According to r2SCAN ΔSCF on r2SCAN+rVV10 geometries, a surface Hf atom (bonded to 6 O, and to O of the adsorbate; 1.1 Å below the adsorbate-free surface's top heavy atom) beside reacted HCOOH (split into CHO2 (on Hf) and H (on O)) on bare monoclinic HfO2(001) (coverage 0.95 per nm²) (remark: its lab check passed, but had no case like this; the surface is metastable, as it has a lower form; other products may be lower; less sure for a transition metal in a compound) has a Hf 4f7/2 binding energy shift relative to the substrate peak of 0.31 eV, an initial-state part of BE(Hf 4f7/2) − BE(substrate Hf 4f7/2) of 0.10 eV and a final-state (screening) contribution to the Hf 4f7/2 binding energy shift from the substrate line of 0.21 eV.